{"formula": "Ag3AuSn2S4Te2", "sg": "P1", "xc": "B3PW91", "remark": "doubtful: it includes the strain energy of another functional's geometry", "energy of mixing from Ag2SnS2Te and Au2SnS2Te in the Cmc21 structure [meV/atom]": 11.06}
{"formula": "TaAlCo2Cu2", "sg": "Imm2", "xc": "PET-OMat-S (machine-learned potential)", "highest zone-centre vibration of the computed cell [cm⁻¹]": 407.9}
{"formula": "anti-CdI2-type Ti2O", "sg": "P-3m1", "xc": "r²SCAN", "lattice constant a [Å]": 2.952, "lattice constant c [Å]": 4.813, "lab value": "a = 2.959, c = 4.845 Å (hexagonal)"}
{"formula": "PtBiSb", "sg": "P213", "xc": "LDA", "density of states within about 0.4 eV of the Fermi level [states/eV per atom]": 0.307}
{"formula": "BaMgO2", "sg": "Pnma", "case": "(001) slab, film thickness 18.0 Å", "xc": "HISS+SOC", "electron affinity [eV]": 1.34}
{"formula": "magnesium zirconate (MgZrO3)", "sg": "R-3", "case": "(11-20) slab, film thickness 10.7 Å", "xc": "OFR2", "ionization energy [eV]": 6.21}
{"formula": "Ti4InSnC2", "sg": "P-6m2", "xc": "HSE06", "density of states within about 0.4 eV of the Fermi level [states/eV per atom]": 0.314}
{"formula": "In2Ga4Te5Se", "case": "neutral gallium-on-indium antisite (next to 1 Ga, 2 Se and 1 Te) in a sheet, supercell of 36 atoms", "xc": "LDA", "remark": "doubtful", "electron affinity [eV]": 3.93}
{"formula": "Pt2AgTe3", "sg": "P-3m1", "xc": "r²SCAN", "lattice constant a [Å]": 7.965, "lattice constant c [Å]": 5.368}
{"formula": "InAl2P2Sb", "sg": "I-4m2", "xc": "PBEsol", "mean electron effective mass [m_e]": 0.19}
{"formula": "HfTaGe", "sg": "I4/mmm", "xc": "r²SCAN", "density of states within about 0.2 eV of the Fermi level [states/eV per atom]": 0.378}
{"formula": "Cu8In", "sg": "I4/mmm", "case": "(110) slab, film thickness 11.0 Å", "xc": "PET-MAD-S 1.6 (machine-learned potential)", "surface energy [J/m2]": 1.83}